IrLu2SiTe (R3m) by the learned potential PET-MAD, at its own relaxed structure and not DFT's -> volume in a learned potential, at its own relaxed structure 22.32 Å³ per atom, formation energy in a learned potential, at its own relaxed structures -1.300 eV per atom, energy above rivals in a learned potential, at its own relaxed structures -31 meV per atom
Ca2Pt (Fm-3m) by DFT-PBEsol -> resistivity at 300 K 12.4 μΩ cm
BaPtB2O6 (R-3), temperature: 300 by Boltzmann equation in PET-OMat (on a structure that the potential relaxed and DFT didn't) -> free path beyond which half of the heat is carried at 300 K by the Boltzmann equation in a learned potential 50.0 nm
Ba2MgF6 (Fm-3m) by DFT (r2SCAN) -> density 5.16 g/cm³, energy above competing phases 64 meV/atom, cohesive energy 5.24 eV/atom
CNNb2 (P-6m2) by DFT-PBEsol -> net moment 0.00 μB per atom
AlSe2Tl (I4/mcm) by hybrid DFT (HSE06) -> calculated least direct gap 1.13 eV, density 6.03 g/cm³, energy above competing phases 17 meV/atom
SbOBr (Pnma) by r²SCAN+D3 -> volume 24.8 Å³ per atom
Mg2Zn2TeSe3 (Amm2) by r²SCAN+rVV10 -> net moment 0.00 μB per atom
Cl6TeZn4 (F-43m) by r²SCAN+rVV10 -> volume 31.8 Å³ per atom
La3NTl (Pm-3m) by DFT (r2SCAN) -> resistivity at 300 K 41.9 μΩ cm
RbPd4S2 (Cmmm) by r²SCAN+rVV10 -> highest plasma frequency of any direction 3.05 eV, difference between the highest and the lowest plasma frequency 2.15 eV
Li2O3Si (Cmc2_1) by G₀W₀@r²SCAN -> least direct gap by G0W0 from r2SCAN 9.34 eV, excess of the least direct gap over the band gap by G0W0 from r2SCAN 0.36 eV
MgPd4In3 (Im-3m) by DFT (r2SCAN) -> volume 17.0 Å³ per atom
BCeKO6Te (R3) by hybrid DFT (HSE06) -> calculated least direct gap 3.30 eV
C5ErNb4 (R-3m) by linear response in PBEsol -> electron-phonon coupling λ 0.76
CuGeInSe4 (I-4) by r²SCAN+rVV10 -> density-of-states mass of the electrons 0.13 mₑ, electron mass in the lightest direction 0.14 mₑ, electron mass in the heaviest direction 0.15 mₑ, electrons' distance to the next band at their edge 1.15 eV, density-of-states mass of the holes 1.45 mₑ, hole mass in the lightest direction 0.82 mₑ
ThCo2Si2 (I4/mmm) by r²SCAN+rVV10 -> density 8.69 g/cm³, energy above competing phases -106 meV/atom, cohesive energy 5.94 eV/atom, states at Fermi level 0.52 per eV per atom
F6PbRb2 (P-3m1) by r²SCAN+rVV10 (remark: without LO-TO splitting) -> top optical phonon 516 cm⁻¹
AcTe2Tl (I4_1/amd) by r²SCAN+rVV10 -> volume 38.8 Å³ per atom
cubic perovskite O3SrTa (Pm-3m) by DFT (r2SCAN) -> energy of formation -3.12 eV per atom
AsGa2Se2Si (P3m1) by r²SCAN+rVV10 -> volume 23.9 Å³ per atom
Sn2O3 (Pmn21) by r²SCAN+rVV10 -> volume 15.0 Å³ per atom
Br3La2N (C2/c), temperature: 300 by Boltzmann equation in PET-MAD, on a structure that the potential relaxed and DFT didn't -> share of the lattice thermal conductivity that is tunnelling between modes at 300 K by the Boltzmann equation in a learned potential 27 %, share of the heat-carrying phonons' scattering that is by four-phonon collisions at 300 K by the Boltzmann equation in a learned potential 11 %, free path beyond which half of the heat is carried at 300 K by the Boltzmann equation in a learned potential 1.6 nm
BiCaLi (Pnma) by HSE06+D3 -> energy of formation -1.02 eV per atom